Calculated properties

We ran a learned potential (on structures that it relaxed and DFT didn't) on orthorhombic Li2FeAlO4 in C222_1, No. 20 (ion: Li, by: vacancy, directions: 1) and found that its migration barrier for Li by vacancies along the easiest path, by a learned potential is 0.69 eV.
We ran r2SCAN meta-GGA on the (310) surface of NiIr3Zn4 in Im-3m and found that its surface energy is 2.19 J/m2.
We ran HSE06 hybrid DFT on monoclinic ZnIn2SnN4 in Pc, No. 7 and found that its calculated band gap is 1.01 eV.
When tetragonal LaPa3N4 in P4/nmm, No. 129 (ISPIN = 1) is calculated with r2SCAN meta-GGA, the formation energy is -1.70 eV/atom.